| Compound | Space group | Functional | Result |
|---|---|---|---|
| RbSbP₂O₈ | P-3, No. 147 | r²SCAN shifted to the HSE06 gap | n∞ 1.61; electronic contribution to the dielectric constant 2.60; refractive index at a wavelength of 589 nm 1.63; static electronic birefringence 0.048; refractive-index anisotropy at 589 nm 0.054; Abbe number Vd 55 |
| CoMgGeO₄ | Imma, No. 74 | r²SCAN+U shifted to the HSE06 gap | n∞ 1.86; electronic contribution to the dielectric constant 3.47; refractive index at a wavelength of 589 nm 1.89; static electronic birefringence 0.031; refractive-index anisotropy at 589 nm 0.034; Abbe number Vd 40 |
| ZnCdMg₁₄O₁₆ | Pmmm, No. 47 | r²SCAN shifted to the HSE06 gap | n∞ 1.74; electronic contribution to the dielectric constant 3.03; refractive index at a wavelength of 589 nm 1.76; static electronic birefringence 0.010; refractive-index anisotropy at 589 nm 0.011; Abbe number Vd 56 |
| MnSbS₂Cl | C2/m, No. 12 | r²SCAN shifted to the HSE06 gap | n∞ 2.70; electronic contribution to the dielectric constant 7.30; refractive index at a wavelength of 589 nm 2.96; static electronic birefringence 0.366; refractive-index anisotropy at 589 nm 0.507; direct optical absorption onset E_onset at 1 μm⁻¹ 2.76 eV |
| HfDy₂Li₂S₆ | C2/m, No. 12 | r²SCAN shifted to the HSE06 gap | n∞ 2.40; electronic contribution to the dielectric constant 5.76; refractive index at a wavelength of 589 nm 2.55; static electronic birefringence 0.171; refractive-index anisotropy at 589 nm 0.217; Abbe number Vd 12 |
| Tl(HF)2(AsF6)F2 | P21/c | r²SCAN+rVV10 shifted to the HSE06 gap | n∞ 1.51; electronic contribution to the dielectric constant 2.29; refractive index at a wavelength of 589 nm 1.53; static electronic birefringence 0.028; refractive-index anisotropy at 589 nm 0.031; Abbe number Vd 42 |
| Ba3NBr3 | C2/m | r²SCAN+rVV10 shifted to the HSE06 gap | n∞ 1.93; electronic contribution to the dielectric constant 3.73; refractive index at a wavelength of 589 nm 2.01; static electronic birefringence 0.110; refractive-index anisotropy at 589 nm 0.151; direct optical absorption onset E_onset at 1 μm⁻¹ 2.96 eV |
| Zn3(PO4)2·8H2O | C2/m | r²SCAN+rVV10 shifted to the HSE06 gap | n∞ 1.61; electronic contribution to the dielectric constant 2.58; refractive index at a wavelength of 589 nm 1.62; static electronic birefringence 0.031; refractive-index anisotropy at 589 nm 0.031; Abbe number Vd 81 |
| AgCuNp2O8 | P-1 | r²SCAN shifted to the HSE06 gap | n∞ 2.61; electronic contribution to the dielectric constant 6.81; static electronic birefringence 0.273; refractive-index anisotropy at 589 nm 1.484; direct optical absorption onset E_onset at 1 μm⁻¹ 1.98 eV; computed absorption edge offset above Eg 0.12 eV |
| NpBa₂Cs₃S₆ | C2/m, No. 12 | r²SCAN+rVV10 shifted to the HSE06 gap | n∞ 2.13; electronic contribution to the dielectric constant 4.55; refractive index at a wavelength of 589 nm 2.33; static electronic birefringence 0.060; refractive-index anisotropy at 589 nm 0.090; direct optical absorption onset E_onset at 1 μm⁻¹ 2.22 eV |
| CuLi₃Te₂ | Ibam, No. 72 | r²SCAN shifted to the HSE06 gap | n∞ 2.55; electronic contribution to the dielectric constant 6.48; refractive index at a wavelength of 589 nm 2.77; static electronic birefringence 0.048; refractive-index anisotropy at 589 nm 0.067; Abbe number Vd 8.4 |
| WCa₃O₅Cl₂ | Pnma, No. 62 | r²SCAN shifted to the HSE06 gap | n∞ 1.84; electronic contribution to the dielectric constant 3.39; refractive index at a wavelength of 589 nm 1.87; static electronic birefringence 0.012; refractive-index anisotropy at 589 nm 0.017; Abbe number Vd 40 |